Computed values

compound & system & method & final-state Si–O bond length (new bond) [Å] & final-state H–O bond length (new bond) [Å] \\
\hline
α-cristobalite SiO2(101) with 4.9 single silanols per nm² & reaction O-Si(OMe)3* + H2O → O-Si(OH)(OMe)2* + MeOH (co-reactant's ligand exchange; following O-H* + Si(OMe)4 → O-Si(OMe)3* + MeOH; the grafted Si is bonded to one O of the surface), 1.63 nm² cell & r²SCAN+rVV10 & 1.63 & 0.97 \\